{"compound": "ordered W0.5Mo0.5O3", "space_group": "P3m1, no. 156", "system": "P3m1-ordered, unlike-pair fraction 67%", "method": "PET-OMAD-S (machine-learned potential)", "maximum phonon frequency at Γ (simulation cell) [1/cm]": 1038, "energy difference ΔE with respect to the R3m ordered configuration [meV per atom]": -0.196}
{"compound": "TaGaF3", "space_group": "Pm-3m, no. 221", "method": "SevenNet-l3i5 (machine-learned potential)", "maximum phonon frequency at Γ (simulation cell) [1/cm]": 391.6}
{"compound": "ordered Mg0.4Cd0.2Hg0.4Te", "space_group": "C222_1, no. 20", "method": "PET-OMAD-S (machine-learned potential)", "maximum phonon frequency at Γ (simulation cell) [1/cm]": 265.9, "energy difference ΔE with respect to the C222 ordered configuration [meV per atom]": 0.006}
{"compound": "NbCoNiAl", "space_group": "P-43m, no. 215", "method": "SevenNet-l3i5 (machine-learned potential)", "maximum phonon frequency at Γ (simulation cell) [1/cm]": 290.6, "energy difference ΔE with respect to the F-43m ordered configuration [meV per atom]": -12.75}
{"compound": "Ni4Se", "space_group": "P-42_1c, no. 114", "method": "SevenNet-0 (machine-learned potential)", "maximum phonon frequency at Γ (simulation cell) [1/cm]": 290.5}
{"compound": "AuZnInSe3", "space_group": "Cc, no. 9", "system": "P1-ordered, unlike-pair fraction 71%", "method": "PET-OMAD-S (machine-learned potential)", "maximum phonon frequency at Γ (simulation cell) [1/cm]": 225.1, "energy difference ΔE with respect to the Cm ordered configuration [meV per atom]": -0.084}
{"compound": "CaLaLiIn", "space_group": "P-43m, no. 215", "method": "PET-MAD-S 1.6 (machine-learned potential)", "maximum phonon frequency at Γ (simulation cell) [1/cm]": 247.2, "energy difference ΔE with respect to the F-43m ordered configuration [meV per atom]": 12.05}
{"compound": "NpGa6", "space_group": "P4/mmm, no. 123", "method": "PET-OMat-S (machine-learned potential)", "maximum phonon frequency at Γ (simulation cell) [1/cm]": 358.6}
{"compound": "ordered Al0.5Ga0.5B2", "space_group": "C2/m, no. 12", "method": "SevenNet-l3i5 (machine-learned potential)", "maximum phonon frequency at Γ (simulation cell) [1/cm]": 888.1, "energy difference ΔE with respect to the Immm ordered configuration [meV per atom]": -2.413}
{"compound": "In2AlSe4", "space_group": "P-42_1m, no. 113", "method": "PET-OMat-S (machine-learned potential)", "maximum phonon frequency at Γ (simulation cell) [1/cm]": 357.3, "energy difference ΔE with respect to the I-42m ordered configuration [meV per atom]": 42.29}
{"compound": "MgTlO6Br", "space_group": "P-31m, no. 162", "method": "MACE-MPA-0 (machine-learned potential)", "maximum phonon frequency at Γ (simulation cell) [1/cm]": 546.8, "energy difference ΔE with respect to the P312 ordered configuration [meV per atom]": 210.6}
{"compound": "Ti5Mo3", "space_group": "P4/mmm, no. 123", "method": "PET-OMat-S (machine-learned potential)", "maximum phonon frequency at Γ (simulation cell) [1/cm]": 273.0}